Computed values

Compound	Space group	Functional	Imaginary part of the dielectric constant due to interband transitions at 0.5 eV	Imaginary part of the dielectric constant due to interband transitions at 0.75 eV	Imaginary part of the dielectric constant due to interband transitions at 1 eV	Imaginary part of the dielectric constant due to interband transitions at 1.25 eV	Imaginary part of the dielectric constant due to interband transitions at 1.5 eV	Imaginary part of the dielectric constant due to interband transitions at 2 eV
intermetallic ScZr2Ir4Zn	#166	r²SCAN	55	32	33	36	21	15